First-principles data

Task: estimate the r2SCAN shifted to the HSE06 gap with spin–orbit coupling result for Li8N2Po (I4_1md).
Answer: static index of refraction (electronic only) 2.42, optical permittivity ε_opt 5.86, refractive index n (λ = 589 nm) 2.64, birefringence in the long-wavelength limit 0.010, refractive-index anisotropy at 589 nm 0.021 and lowest photon energy with direct absorption coefficient α_dir ≥ 1 μm⁻¹ 2.59 eV

Q: What does r2SCAN meta-GGA give for La3Au4Zn4 (Immm)?
A: The La 5d PDOS per atom integrated over occupied states is 2.5, the centroid of the occupied La 5d PDOS (E_F = 0) is -2.54 eV, the La 4f PDOS per atom integrated over occupied states is 0.2, the centroid of the occupied La 4f PDOS (E_F = 0) is -2.00 eV, the Au 5d PDOS per atom integrated over occupied states is 9.6 and the centroid of the occupied Au 5d PDOS (E_F = 0) is -5.09 eV.

Q: What does r2SCAN+rVV10 give for Cs2YNpS4 (P2/m)?
A: The net magnetization is 0.00 Bohr magnetons per atom.

Task: estimate the r2SCAN meta-GGA result for Sc3FeCo8 (R3m).
Answer: plasma frequency 3.31 eV, square root of the mean-square Fermi velocity 2.36 ×10⁵ m/s, ρλ 13.5 ×10⁻¹⁶ Ω m², min. plasma freq. 3.00 eV, plasma frequency along the direction where it is highest 3.46 eV and ρ × λ (best axis) 12.6 ×10⁻¹⁶ Ω m²

Q: What does r2SCAN meta-GGA give for Ca2Cu2Ag (P4/mbm)?
A: The Cu 3d PDOS per atom integrated over occupied states is 9.9, the centroid of the occupied Cu 3d PDOS (E_F = 0) is -3.00 eV, the Ag 4d PDOS per atom integrated over occupied states is 9.9 and the centroid of the occupied Ag 4d PDOS (E_F = 0) is -4.84 eV.

Task: estimate the r2SCAN with spin–orbit coupling result for C4H6CdClN2O4P (P-1).
Answer: energy separation of the spin-split valence bands 0.00 meV, coefficient α of the SOC-induced valence-band spin splitting 0.00 eV Å, spin splitting of the conduction band 0.00 meV and spin-splitting coefficient α for conduction electrons 0.00 eV Å

Task: estimate the r2SCAN meta-GGA result for RhPd3Sn2 (Pmc21).
Answer: reflectivity at 450 nm 49 %, reflectivity at 550 nm 53 %, reflectivity at 633 nm 60 % and reflectivity at 650 nm 60 %

Task: estimate the r2SCAN+U result for CaCo2F6 (P-31m).
Answer: N_v at room temperature 1.2e+21 cm⁻³, ΔE to next VB (same spin) 0.00 eV and depth of the opposite-spin valence-band top below the VBM 0.72 eV

Task: estimate the r2SCAN meta-GGA result for Zr2Ni9Cu (P4/mmm).
Answer: plasma frequency 3.04 eV, square root of the mean-square Fermi velocity 2.90 ×10⁵ m/s, ρλ 17.4 ×10⁻¹⁶ Ω m², min. plasma freq. 2.07 eV, plasma frequency along the direction where it is highest 3.42 eV and ρ × λ (best axis) 13.5 ×10⁻¹⁶ Ω m²

Q: What does r2SCAN meta-GGA give for RaAl2O(BO3)2 (R32)?
A: The electron effective mass in the ab plane is 0.53 m0 and the c-axis electron effective mass is 0.49 m0.

Q: What does r2SCAN+rVV10 give for MgCdTe2 (P3m1)?
A: The bulk modulus is 40 GPa.

Task: estimate the r2SCAN meta-GGA result for ZnSnF4 (C2/c).
Answer: F 2p PDOS per atom integrated over occupied states 5.7 and occupied F 2p band centre relative to the VBM -3.87 eV

Q: What does r2SCAN meta-GGA give for TiNbZnSn (Pmmm) (remark: metallic, and in good metals electrons carry most of the heat)?
A: The bulk modulus divided by modulus of rigidity is 2.01, the P-wave velocity V_P is 5.35 km s⁻¹, the S-wave velocity V_S is 2.93 km s⁻¹, the v_m is 3.26 km s⁻¹, the θ_D is 376 K and the minimum lattice contribution to the thermal conductivity is 0.93 W/(m K).

Q: What does r2SCAN+rVV10 give for La2GeSe (Pmmn)?
A: The ρλ product along the least favorable axis is 178 ×10⁻¹⁶ Ω m².

Q: What does r2SCAN+rVV10 give for Cs2BaCu2Cl6 (C2/m)?
A: The average partial charge on cesium by Bader partitioning is 0.88 e, the average partial charge on barium by Bader partitioning is 1.58 e, the average partial charge on copper by Bader partitioning is 0.59 e and the average partial charge on chlorine by Bader partitioning is -0.75 e.

Q: What does r2SCAN+rVV10 shifted to the HSE06 gap give for Rb2CuBr4 (P4/mmm)?
A: The calculated absorption onset energy minus bandgap is 0.05 eV, the lowest photon energy with direct absorption coefficient α_dir ≥ 10 μm⁻¹ is 2.27 eV, the α_dir(589 nm) is 0.00 per μm and the ideal solar conversion efficiency of a 0.5 micron thick PV cell without phonon-assisted absorption is 12.4 %.